## amorphous Al2O3 bearing 7.2 OH groups per square nanometer, surface Al atom (bonded to 5 O, and to O of the adsorbate; 1.9 Å below the adsorbate-free surface's top heavy atom) beside intact adsorbed MeSO3H, surface coverage 0.90 nm⁻²
r2SCAN ΔSCF on r2SCAN+rVV10 geometries results
remark: its lab check passed, but had no case like this; one small patch, and a learned potential made the glass; the surface is metastable, as it has a lower form; its calibration, in a metal, may not carry over; at best metastable, as a reacted form is lower
EB(Al 2p3/2) (adsorbate-free surface E_vac = 0, calibrated to one experimental line): 80.11 eV